DFT results

Formula, System, Method, Remark, Result
H_i in a-In-Si-O (In:Si = 14:1), site-averaged value, HSE06 + transition-state theory with r²SCAN prefactors, a learned potential made the glass; not checked against measurements; in r2SCAN it would probably ionise first at some sites, "base-10 logarithm of the transition-state-theory rate (per second) of the lowest-barrier H hop between metal neighbors, q = -1, 100 °C 2.2; base-10 logarithm of the transition-state-theory rate (per second) of the lowest-barrier H hop between metal neighbors, q = -1, 250 °C 5.3; base-10 logarithm of the transition-state-theory rate (per second) of the lowest-barrier H hop between metal neighbors, q = -1, 400 °C 7.1"
H_i in a-In-Si-O (In:Si = 5:1), site-averaged value, HSE06 + transition-state theory with r²SCAN prefactors, a learned potential made the glass; not checked against measurements; only 6 of 18 sites gave a value; in r2SCAN it would probably ionise first at some sites; a larger cell would probably lower r2SCAN's barrier at some sites, "base-10 logarithm of the transition-state-theory rate (per second) for metal-bound H to hydroxyl conversion over the lowest barrier, q = -1, 100 °C 1.7; base-10 logarithm of the transition-state-theory rate (per second) for metal-bound H to hydroxyl conversion over the lowest barrier, q = -1, 250 °C 5.0; base-10 logarithm of the transition-state-theory rate (per second) for metal-bound H to hydroxyl conversion over the lowest barrier, q = -1, 400 °C 6.9"
V_O in a-Ga2O3, site-averaged value, HSE06 (relaxed in HSE06) + transition-state theory with r²SCAN prefactors, a learned potential made the glass; not checked against measurements, "log10 k_hop(100 °C) in s⁻¹, minimum-Em vacancy jump, vacancy charge +2 4.5"
O vacancy holding one H in amorphous In-Sc oxide (In:Sc = 5:1), site-averaged value, HSE06 + transition-state theory with r²SCAN prefactors, a learned potential made the glass; not checked against measurements; in r2SCAN it would probably ionise first at some sites, "base-10 logarithm of the transition-state-theory rate (per second) for metal-bound H to hydroxyl conversion over the lowest barrier, q = +1, 100 °C -5.8; base-10 logarithm of the transition-state-theory rate (per second) for metal-bound H to hydroxyl conversion over the lowest barrier, q = +1, 250 °C -0.4; base-10 logarithm of the transition-state-theory rate (per second) for metal-bound H to hydroxyl conversion over the lowest barrier, q = +1, 400 °C 2.7"
H interstitial in 2:1:2 (In:Ga:Zn) amorphous In-Ga-Zn oxide, site-averaged value, DD-PBE0 + transition-state theory with r²SCAN prefactors, "a learned potential made the glass; not checked against measurements; leaves out hops that are too fast for the theory, which lowers the mean", "common logarithm of the proton jump frequency in s⁻¹ from one O to another over the lowest barrier, charge state +1, at 400 °C 7.7"
O interstitial in 1:1:4 (In:Ga:Zn) amorphous In-Ga-Zn oxide, site-averaged value, HSE06 + transition-state theory with r²SCAN prefactors, a learned potential made the glass; not checked against measurements; it may sooner change its charge at most sites; a lower hop is often missed, "log10(rate/s⁻¹) of O-O bond migration to a new O pair, lowest barrier, q = 0, T = 100 °C -5.6; log10(rate/s⁻¹) of O-O bond migration to a new O pair, lowest barrier, q = 0, T = 250 °C -0.2; log10(rate/s⁻¹) of O-O bond migration to a new O pair, lowest barrier, q = 0, T = 400 °C 2.8"
"O vacancy with two H inside, in amorphous InGaZnO (cation ratio In:Ga:Zn = 1:3:2)", site-averaged value, HISS + transition-state theory with r²SCAN prefactors, "a learned potential made the glass; not checked against measurements; leaves out hops that are too fast for the theory, which lowers the mean", "base-10 logarithm of the transition-state-theory rate (per second) of the lowest-barrier H hop between metal neighbors, q = 0, 250 °C 5.3; base-10 logarithm of the transition-state-theory rate (per second) of the lowest-barrier H hop between metal neighbors, q = 0, 400 °C 7.1"
F on O's site in amorphous InGaZnO4 (cooled at 270 K/ps), mean over sites, HSE06 + transition-state theory with r²SCAN prefactors, "a learned potential made the glass; not checked against measurements; a lower hop is often missed; one hop doesn't show how mobile it is; leaves out hops that are too fast for the theory, which lowers the mean", "log10 of the lowest-barrier hop rate per second, charge +1, F moving to another site, at 100 °C -5.5; log10 of the lowest-barrier hop rate per second, charge +1, F moving to another site, at 250 °C -0.1; log10 of the lowest-barrier hop rate per second, charge +1, F moving to another site, at 400 °C 2.8"
fluorine incorporated in place of oxygen in an amorphous In-Ga-O network (In-to-Ga ratio of 3 to 1), site-averaged value, DD-PBE0 + transition-state theory with r²SCAN prefactors, a learned potential made the glass; not checked against measurements; a lower hop is often missed; one hop doesn't show how mobile it is, "log10 of the lowest-barrier hop rate per second, charge +1, F moving to another site, at 100 °C -10.5; log10 of the lowest-barrier hop rate per second, charge +1, F moving to another site, at 250 °C -3.7; log10 of the lowest-barrier hop rate per second, charge +1, F moving to another site, at 400 °C 0.0"
H_i in a-In-Hf-O (In:Hf = 5:1), site-averaged value, DD-PBE0 + transition-state theory with r²SCAN prefactors, a learned potential made the glass; not checked against measurements; in r2SCAN it would probably ionise first at some sites, "base-10 logarithm of the transition-state-theory rate (per second) of the lowest-barrier H hop between metal neighbors, q = -1, 100 °C 1.5; base-10 logarithm of the transition-state-theory rate (per second) of the lowest-barrier H hop between metal neighbors, q = -1, 250 °C 4.9; base-10 logarithm of the transition-state-theory rate (per second) of the lowest-barrier H hop between metal neighbors, q = -1, 400 °C 6.8"
an O vacancy in amorphous In-Ga-Zn oxide (In:Ga:Zn = 1:2:1), mean over sites, DD-PBE0 + transition-state theory with r²SCAN prefactors, a learned potential made the glass; not checked against measurements; in r2SCAN it would probably ionise first at most sites; a larger cell would probably lower r2SCAN's barrier at most sites, "log10 k_hop(100 °C) in s⁻¹, minimum-Em vacancy jump, vacancy charge 0 -11.7; log10 k_hop(250 °C) in s⁻¹, minimum-Em vacancy jump, vacancy charge 0 -4.4; log10 k_hop(400 °C) in s⁻¹, minimum-Em vacancy jump, vacancy charge 0 -0.3"
substitutional F at the O site in a-InGaZnO with In:Ga:Zn = 1:4:1, site-averaged value, HSE06 (relaxed in HSE06) + transition-state theory with r²SCAN prefactors, a learned potential made the glass; not checked against measurements; a lower hop is often missed; one hop doesn't show how mobile it is, "log10 of the lowest-barrier hop rate per second, charge +1, F moving to another site, at 100 °C -8.7; log10 of the lowest-barrier hop rate per second, charge +1, F moving to another site, at 250 °C -2.6; log10 of the lowest-barrier hop rate per second, charge +1, F moving to another site, at 400 °C 0.8"
H interstitial in 3:1:2 (In:Sn:Zn) amorphous In-Sn-Zn oxide, site-averaged value, DD-PBE0 + transition-state theory with r²SCAN prefactors, a learned potential made the glass; not checked against measurements; only 5 of 18 sites gave a value; in r2SCAN it would probably ionise first at some sites; a larger cell would probably lower r2SCAN's barrier at most sites, "base-10 logarithm of the transition-state-theory rate (per second) for metal-bound H to hydroxyl conversion over the lowest barrier, q = -1, 100 °C 4.3; base-10 logarithm of the transition-state-theory rate (per second) for metal-bound H to hydroxyl conversion over the lowest barrier, q = -1, 250 °C 6.8; base-10 logarithm of the transition-state-theory rate (per second) for metal-bound H to hydroxyl conversion over the lowest barrier, q = -1, 400 °C 8.2"
interstitial O in amorphous In-Ga-Zn oxide (In:Ga:Zn = 1:3:6), mean over sites, DD-PBE0 + transition-state theory with r²SCAN prefactors, a learned potential made the glass; not checked against measurements; it may sooner change its charge at most sites; a lower hop is often missed, "log10(rate/s⁻¹) of O-O bond migration to a new O pair, lowest barrier, q = 0, T = 100 °C -7.6; log10(rate/s⁻¹) of O-O bond migration to a new O pair, lowest barrier, q = 0, T = 250 °C -1.7; log10(rate/s⁻¹) of O-O bond migration to a new O pair, lowest barrier, q = 0, T = 400 °C 1.5"
missing oxygen atom in amorphous In-Al oxide with an In-to-Al atomic ratio of 2:1, site-averaged value, HSE06 + transition-state theory with r²SCAN prefactors, "a learned potential made the glass; not checked against measurements; leaves out hops that are too fast for the theory, which lowers the mean", "log10 k_hop(400 °C) in s⁻¹, minimum-Em vacancy jump, vacancy charge +2 8.6"
H interstitial in 1:2:4 (Ga:Sn:Zn) amorphous Ga-Sn-Zn oxide, site-averaged value, HSE06 (relaxed in HSE06) + transition-state theory with r²SCAN prefactors, a learned potential made the glass; not checked against measurements, "common logarithm of the proton jump frequency in s⁻¹ from one O to another over the lowest barrier, charge state +1, at 100 °C 4.2; common logarithm of the proton jump frequency in s⁻¹ from one O to another over the lowest barrier, charge state +1, at 250 °C 6.8; common logarithm of the proton jump frequency in s⁻¹ from one O to another over the lowest barrier, charge state +1, at 400 °C 8.2"